DFT results

## Li3NiCoMnO6 [C2]
PBE+U results
volume per atom: 9 Å³/atom